DFT results

At the LAK on r²SCAN geometries level, an O atom (bonded to 1 In, 1 Ga and 1 Zn; 2.80 Å from the defect) at an O vacancy holding one H (charge -1; as H on metal; the missing O was bonded to 1 In, 1 Ga and 1 Zn; nearest metals In at 1.5 Å, Ga at 1.6 Å, Ga at 2.6 Å, Ga at 3.5 Å and Ga at 3.6 Å) in amorphous InGaZnO4 (remark: such values missed their lab check; a learned potential made the glass; the structure isn't a minimum in HSE06; metals trap two of the electrons, and in HSE06 such forms are almost never as stable as charge +1; the sign means little, as η is near 1) shows a C_Q(¹⁷O) of 3.82 MHz.